Computed values

[PBE0-D3(BJ) on r2SCAN+rVV10 geometries] organosilicate glass (SiCOH) with CH3/Si = 2/3 (Si27C18O45H54 model), reaction Si-CH3 + HF → Si-F + CH4 of one molecule with one Si-CH3 bond, mean over 3 typical bonds (remark: the same calculation in r2SCAN+rVV10 missed its lab check on reaction energies; the glass is a bond-switching model): energy of reaction (referenced to the free gas and pristine glass, with the byproduct desorbed to the gas phase, negative when favorable) = -1.40 eV
[r2SCAN+rVV10] non-crystalline Si3N4 with 4.3 surface NH2 and 4.3 surface NH per square nanometer, reaction Si(OH)(OtBu)3 → C12H27O4Si* + H* (by O-H scission, opening one of the surface's Si-N bonds; Si(OH)(OtBu)3 = tris(tert-butoxy)(hydroxy)silane), 1.16 nm² cell (remark: not checked against measurements; its edge-sharing tetrahedra may be unusually reactive; one patch of a glass that a learned potential made; the slab has a lower form): reaction energy from the separated reactants to the adsorbed products, with the surface annealed = -1.85 eV
[RPBE//rev-vdW-DF2] reaction Ru(tmm)(CO)3* → Ru(CH2C(CH)CH2)(CO)3* + H* on Al-terminated RuAl(100), tmm: trimethylenemethane (remark: this method puts whole depositions too far uphill): surface reaction energy ΔE, each adsorbate in its own cell = -1.16 eV
[ωB97M-V//r2SCAN+rVV10] dehydrated amorphous SiO2 with 1.4 free OH groups per nm² and strained, exposed Si atoms, reaction SiH3Me → SiH2Me* + H* (opening one of the surface's Si-O bonds; SiH3Me = methylsilane), 1.45 nm² cell (remark: not checked against measurements; one patch of a glass that a learned potential made; the slab has a lower form): energy of the adsorbed products relative to the separated reactants = -1.83 eV